Computed values

Al5CoMn4 (P4/mmm), (110) facet, 7.8 Å thick film by DFT-r2SCAN (remark: doubtful) => electron spin polarization in an energy window around EF -36.89 %
Fe2CaBaO6 (P4/mmm), Sr_Ca, substitution level 1/4 by DFT-PBEsol => N(E) within ~0.4 eV of EF 0.246 states/eV per atom, electron spin polarization in an energy window around EF -33.26 %, net spin magnetisation per cell 27.45 μB, largest local spin magnetic moment μ_spin 2.679 μB
Zn3Cd3S2Se4 (P3m1), neutral Cd_Zn (next to 3 S and 1 Se), periodic cell with 48 atoms by DFT (LDA) => theoretical maximum bandgap in the neighbourhood of the Fermi energy 0.518 eV, theoretical E_LUMO − E_HOMO 0.518 eV
Zn3Cd2SSe4 (C2) by DFT-HSE06 => minimum interatomic distance 2.362 Å